Formula	Symmetry	System	Theory	Remark	Surface formation energy [J m-2]
monoclinic SbTe5	#10	(102) facet	r2SCAN+rVV10	perhaps lowered by a distortion	0.34
Fe4Al3Si	P4/mmm	(110) surface	r2SCAN	-	1.82
manganese(II) aluminate spinel	-	(100) facet	r2SCAN+U	may be polar	1.95
rhombohedral CuInAl4S8	#160	(11-20) facet	r2SCAN	-	0.55
triclinic Co13Ir2	#2	(11-2) facet	r2SCAN	-	2.28
hexagonal molybdenum mononitride	#194	(10-13) facet	r2SCAN	-	2.21
tetragonal Sc2NiIn8	#123	(101) facet, nonmagnetic calculation	r2SCAN	-	0.81
monoclinic ordered Ta0.5Nb0.5O2	#12	(001) facet	r2SCAN	-	0.94
Ta3Ga2	P4/mbm	(201) surface	r2SCAN	-	2.48
monoclinic BaBS3	#14	(021) facet	r2SCAN	-	0.29
CaCu4Al8	I4/mmm	(310) surface	r2SCAN	-	1.28
monoclinic HfZr2C2	#15	(131) facet	r2SCAN	-	1.90